First-principles data

When rhombohedral Mg3V2O5 in R-3m, #166 is calculated with r²SCAN+U, the calculated density is 4.41 g/cc and the formation energy with respect to competing phases is -1 meV per atom.
We ran r²SCAN+rVV10 on monoclinic Bi2SO5 in Cc, #9 and found that its calculated density is 7.89 g/cc, its formation energy with respect to competing phases is 16 meV per atom and its cohesive energy is 4.27 eV/atom.
We ran DFT-r2SCAN on trigonal BaBi2O6 in P-31m, #162 and found that its calculated density is 6.86 g/cc, its formation energy with respect to competing phases is -9 meV per atom and its cohesive energy is 4.10 eV/atom.
We ran r²SCAN+rVV10 on orthorhombic MgHg2Se3 in Imm2, #44 and found that its calculated density is 6.56 g/cc, its formation energy with respect to competing phases is 36 meV per atom and its cohesive energy is 2.52 eV/atom.
When trigonal Co3NiIn6 in P3m1, #156 (nonmagnetic calculation) is calculated with DFT-r2SCAN, the calculated density is 8.82 g/cc, the cohesive energy is 3.27 eV/atom and the total density of states (TDOS) at EF is 0.864 per eV per atom.
We ran DFT-r2SCAN on trigonal Ta2Zn4N in P3, #143 and found that its calculated density is 10.96 g/cc, its formation energy with respect to competing phases is 69 meV per atom, its cohesive energy is 4.20 eV/atom and its total density of states (TDOS) at EF is 0.25 per eV per atom.
When orthorhombic FeCo2Rh3 in Cmmm, #65 is calculated with DFT-r2SCAN, the calculated density is 10.18 g/cc, the formation energy with respect to competing phases is 19 meV per atom, the cohesive energy is 5.15 eV/atom and the total density of states (TDOS) at EF is 0.67 per eV per atom.
We ran DFT-r2SCAN on tetragonal KIrO4 in I41/a, #88 and found that its calculated density is 4.81 g/cc and its cohesive energy is 4.15 eV/atom.
When triclinic Cs4Ag2VPS8 in P1, #1 is calculated with DFT-r2SCAN, the calculated density is 3.53 g/cc, the formation energy with respect to competing phases is 10 meV per atom and the cohesive energy is 3.54 eV/atom.
When orthorhombic MgSi2B12 in Cmc21, #36 is calculated with DFT-r2SCAN, the calculated density is 2.47 g/cc, the formation energy with respect to competing phases is 24 meV per atom and the cohesive energy is 5.80 eV/atom.
When triclinic Bi2SiTe5 in P-1, #2 is calculated with r²SCAN+rVV10, the calculated density is 6.44 g/cc, the formation energy with respect to competing phases is 126 meV per atom and the cohesive energy is 2.90 eV/atom.
We ran DFT-r2SCAN on cubic MnBe2 in Fd-3m, #227 and found that its calculated density is 4.32 g/cc, its formation energy with respect to competing phases is -119 meV per atom, its cohesive energy is 3.85 eV/atom and its total density of states (TDOS) at EF is 0.19 per eV per atom. When MnBe2 (P63/mmc) is measured, the density is 4.494 g/cm³ (X-ray density).